We ran PW91 on Ba4GeSeTe4 [R3m] and found that its hole eff. mass (directional harmonic avg.) is 0.556 m0.
We ran GGA-PBE on ZrAl₂SrO₆ [No. 155] (remark: doubtful) and found that its hole eff. mass (directional harmonic avg.) is 1.986 m0.
When Be₂Na₂AsSb [No. 187] is calculated with PBE+D3(BJ), the hole eff. mass (directional harmonic avg.) is 0.310 m0.
We ran PBE+D3 on Sn₃SSe₅ [No. 156] and found that its hole eff. mass (directional harmonic avg.) is 0.545 m0.